{"compound": "ordered Hf0.5Zr0.5SSe", "space_group": "C2/m", "system": "2D sheet, 2 layers", "method": "HSE06+D3(BJ)", "calculated smallest direct gap [eV]": 1.508, "hole mass (harmonic mean over directions) [m_e]": 0.233}
{"compound": "ordered Ta1.5Nb1.5In", "space_group": "I4mm", "method": "SCAN+rVV10", "calculated band gap [eV]": 0.00}
{"compound": "Nb3Ru4Ga", "space_group": "R-3m", "method": "PBEsol", "elastic constant C33 [GPa]": 372.0, "elastic constant C44 [GPa]": 34.44, "Poisson's ratio (Hill average)": 0.417}
{"compound": "Hf4GaSi", "space_group": "I422", "method": "HISS", "density of states within about 0.4 eV of the Fermi level [states/eV per atom]": 0.462}
{"compound": "MnFe3PtNi3(010) surface", "space_group": "Imm2", "system": "9.0 Å film", "method": "r2SCAN", "density of states within about 0.2 eV of the Fermi level [states/eV per atom]": 0.652, "spin polarisation near the Fermi level [%]": -50.73, "largest spin moment on one atom [μB]": 4.239}
{"compound": "In2Te3", "space_group": "Cm", "system": "Se substituting for Te (3-fold site), 1 in 21", "method": "PBEsol", "lattice constant a [Å]": 7.512, "lattice constant b [Å]": 13.05, "lattice constant c [Å]": 4.342, "mean distance from the doped site to its 3 nearest neighbours [Å]": 2.666, "change in volume per atom [%]": -0.854}
{"compound": "Na2InRhO4", "space_group": "P2/m", "system": "Mg substituting for Na (site 1 of 2), 1 in 8", "method": "r2SCAN", "calculated widest gap near the Fermi level [eV]": 1.448, "calculated gap between filled and empty levels [eV]": 1.448}
{"compound": "RhPd", "system": "(0001)-oriented slab, about 9 Å thick ({0001} on the underlying hexagonal axes), with Ni for the outermost Pd", "method": "r2SCAN", "density of states within about 0.2 eV of the Fermi level [states/eV per atom]": 1.187, "spin polarisation near the Fermi level [%]": -59.13, "largest spin moment on one atom [μB]": 1.078}
{"compound": "Fr2NaAlCl6(110) surface", "space_group": "Fm-3m", "system": "14.6 Å film", "method": "OFR2", "ionization energy [eV]": 6.37}
{"compound": "CaGa3Al", "space_group": "I4mm", "system": "neutral Ca-site vacancy, 25-atom cell, from the pure elements", "method": "PBEsol", "defect formation energy [eV]": 2.52}
{"compound": "Co2Fe2PdPtNi2", "space_group": "P2/m", "method": "PBEsol+DMFT", "largest lasting moment of a d shell in the paramagnet [μB]": 2.516, "largest instantaneous moment of a d shell [μB]": 2.751}
{"compound": "PdAu12Ag3", "space_group": "P4/mmm", "system": "neutral Au vacancy (site 4 of 5), 32-atom cell", "method": "r2SCAN", "mean outward shift of the defect site's first shell of neighbours [Å]": -0.041, "largest shift of a host atom [Å]": 0.093}
{"compound": "Fe2NiZnN", "space_group": "P4/mmm", "system": "Mn substituting for Ni, 16.7% Mn", "method": "r2SCAN", "density of states within about 0.4 eV of the Fermi level [states/eV per atom]": 0.492, "spin polarisation near the Fermi level [%]": -58.57, "net spin moment of the cell [μB]": 33.57, "largest spin moment on one atom [μB]": 3.210}
{"compound": "Cd3S2Te(10-10) surface", "space_group": "P6_3mc", "system": "3.7 Å film", "method": "HISS", "calculated smallest direct gap [eV]": 2.545}
{"compound": "Cs3MgH5", "space_group": "I4/mcm", "system": "Sb substituting for Mg, 1 in 4", "method": "PBEsol", "lattice constant a [Å]": 8.199, "lattice constant c [Å]": 12.70, "mean distance from the doped site to its 4 nearest neighbours [Å]": 1.967, "change in volume per atom [%]": 2.037}
{"compound": "Mg2Ir2Ga", "space_group": "P4/mbm", "system": "neutral Ga-on-Mg antisite, 40-atom cell, from the pure elements", "method": "PET-OMAD-S (machine-learned potential)", "defect formation energy [eV]": 0.34}